DFT results

RhPt2Cu (R-3m) / DFT-r2SCAN / field gradient Vzz (Rh): -1.71 ×10²¹ V/m² / field gradient's asymmetry (Rh): 0.00 / field gradient Vzz (Cu): -2.22 ×10²¹ V/m² / field gradient's asymmetry (Cu): 0.00 / quadrupole coupling size (Cu): 11.8 MHz / highest NQR line (Cu): 5.91 MHz
monoclinic AlY3Zn3 (#12) / DFT-r2SCAN / field gradient Vzz (Al): 1.55 ×10²¹ V/m² / field gradient's asymmetry (Al): 0.65 / quadrupole coupling size (Al): 5.51 MHz / highest NQR line (Al): 1.55 MHz
tetragonal Ba2CoZn4 (#139) / DFT-r2SCAN / field gradient Vzz (Ba): -3.33 ×10²¹ V/m² / field gradient's asymmetry (Ba): 0.02 / quadrupole coupling size (Ba): 19.0 MHz / highest NQR line (Ba): 9.49 MHz / field gradient Vzz (Co): 6.41 ×10²¹ V/m² / field gradient's asymmetry (Co): 0.04
tetragonal Cu4PdY5 (#123) / DFT-r2SCAN / field gradient Vzz (Pd): -1.63 ×10²¹ V/m² / field gradient's asymmetry (Pd): 0.00 / quadrupole coupling size (Pd): 26.0 MHz / highest NQR line (Pd): 7.80 MHz
monoclinic AgAlCa2 (#11) / DFT-r2SCAN / field gradient Vzz (Ag): -7.76 ×10²¹ V/m² / field gradient's asymmetry (Ag): 0.62 / field gradient Vzz (Al): -0.49 ×10²¹ V/m² / field gradient's asymmetry (Al): 0.37 / quadrupole coupling size (Al): 1.74 MHz / highest NQR line (Al): 0.509 MHz
Fe7Co (P2/m) / DFT-r2SCAN / field gradient Vzz (Co): 2.27 ×10²¹ V/m² / field gradient's asymmetry (Co): 0.32 / quadrupole coupling size (Co): 23.1 MHz / highest NQR line (Co): 4.89 MHz
tetragonal Hf2InZr (#123) / DFT-r2SCAN / field gradient Vzz (Hf): -12.3 ×10²¹ V/m² / field gradient's asymmetry (Hf): 0.03 / quadrupole coupling size (Hf): 998 MHz / highest NQR line (Hf): 214 MHz / field gradient Vzz (Zr): -3.97 ×10²¹ V/m² / field gradient's asymmetry (Zr): 0.00
Nb9Mn4Ge (I4/mcm) / DFT-r2SCAN / field gradient Vzz (Ge): 12.6 ×10²¹ V/m² / field gradient's asymmetry (Ge): 0.00 / quadrupole coupling size (Ge): 59.7 MHz / highest NQR line (Ge): 9.95 MHz